Within r2SCAN, YSc₂InN₄(100) [I4/mmm, no. 139] (11.6 Å film) is found to have an ionization potential (IP) of 3.87 eV.